First-principles data

According to PBEsol, Cd3SSe2 [P-3m1, #164] (remark: doubtful) has a N(E) within ~0.2 eV of E_F of 0.256 states/eV per atom.
At the PBEsol level, ordered Hf0.5Zr0.5N [P4/nmm, #129] (shear strain of +3.6% between the [100] and [001] directions) shows a N(E) within ~0.2 eV of E_F of 0.298 states/eV per atom, a strain energy E_s of 6.048 meV atom⁻¹ and a stress in shear of 4.522 GPa.
At the PBEsol level, AuSn2 [Fm-3m, #225] shows a N(E) within ~0.2 eV of E_F of 0.537 states/eV per atom.
At the PBE level, simple cubic Bi shows a N(E) within ~0.2 eV of E_F of 0.565 states/eV per atom and an average v_F of 16.46 10⁵ m/s.
According to revPBE, Ca3Y3Sn2 [Pmmm, #47] has a N(E) within ~0.2 eV of E_F of 1.001 states/eV per atom.
According to LDA, Nb6PtAu [Pm-3] (-2.4% biaxial strain in the (001) plane) has a N(E) within ~0.2 eV of E_F of 1.185 states/eV per atom.
According to LDA, NbMoS4 [P2/m] has a N(E) within ~0.2 eV of E_F of 0.489 states/eV per atom.
At the PBE level, PdCuPtSn [F-43m, #216] (at the lattice parameters of AgCuPtSn) shows a N(E) within ~0.2 eV of E_F of 0.436 states/eV per atom and an average v_F of 8.105 10⁵ m/s.
According to PBEsol, LiAg2Cd [Fm-3m] (on the lattice of MgAg2Cd) has a N(E) within ~0.2 eV of E_F of 0.304 states/eV per atom, an average v_F of 11.76 10⁵ m/s, a c11 of 54.50 GPa, a c12 of 54.72 GPa and a c44 of 32.57 GPa.
At the vdW-DF-C09 level, Ni3Zn3Ge2 [Pmm2, #25] (shear strain of +1.12% between the [001] and [010] directions) shows a N(E) within ~0.2 eV of E_F of 0.402 states/eV per atom, a strain energy E_s of 0.291 meV atom⁻¹ and a stress in shear of 0.617 GPa.
At the PBEsol level, Nb4VC5 [R-3m, #166] (at a pressure of 4 GPa) shows a N(E) within ~0.2 eV of E_F of 0.416 states/eV per atom.
According to PBE, Fe2C [Pnnm, #58] (ferromagnetic (001) sheets with alternating magnetization) has a N(E) within ~0.2 eV of E_F of 0.683 states/eV per atom and a maximum atom-resolved spin moment of 1.709 μB.
According to LDA, W2Mo5 [C2/m] (-0.5% uniaxial strain along [001]) has a N(E) within ~0.2 eV of E_F of 0.573 states/eV per atom.
At the PBEsol level, Hf3TiAl2C2 [P3m1, #156] shows a N(E) within ~0.2 eV of E_F of 0.319 states/eV per atom.
At the WC level, Fe3Al [Fm-3m, #225] (at a pressure of 5 GPa) (remark: doubtful: the average over energy may be far from the value at the Fermi level itself, and can even change the other way) shows a N(E) within ~0.2 eV of E_F of 0.930 states/eV per atom and a spin polarisation near the Fermi level of -19.08 %.
At the PBEsol level, VRuO4 [Cmmm, #65] (biaxially strained by -1% in the (001) plane) shows a N(E) within ~0.2 eV of E_F of 0.620 states/eV per atom, a strain energy E_s of 2.866 meV atom⁻¹ and a direction-averaged in-plane stress σ_ip (positive for tension) of -4.171 GPa.
At the MS2 level, CoCuSi2 [Pmn21] shows a N(E) within ~0.2 eV of E_F of 0.370 states/eV per atom.
According to PBEsol, ScAuSi [P-6m2, #187] (-1.5% biaxial strain in (0001), no Poisson relaxation) (remark: doubtful: the average over energy may be far from the value at the Fermi level itself, and can even change the other way) has a N(E) within ~0.2 eV of E_F of 0.374 states/eV per atom.
At the PBE level, Au2Bi5 [I4/mmm, #139] (at a pressure of 8 GPa) shows a N(E) within ~0.2 eV of E_F of 0.514 states/eV per atom.
At the optB88-vdW level, Zr2NiZnAl2 [C2/m, #12] shows a N(E) within ~0.2 eV of E_F of 0.747 states/eV per atom.
According to PBE, LaBiRu2O6 [R3] has a N(E) within ~0.2 eV of E_F of 0.611 states/eV per atom, a spin polarisation near the Fermi level of -70.45 % and a maximum atom-resolved spin moment of 0.841 μB.
At the LDA level, CoGeH3 [Cmcm, #63] shows a N(E) within ~0.2 eV of E_F of 0.316 states/eV per atom.
At the LDA level, YTiO3 [Pm-3m] (on the lattice of YAlO3) shows a N(E) within ~0.2 eV of E_F of 0.300 states/eV per atom.
According to PBEsol, Li2RhGa [F-43m, #216] has a N(E) within ~0.2 eV of E_F of 0.332 states/eV per atom and an average v_F of 7.736 10⁵ m/s.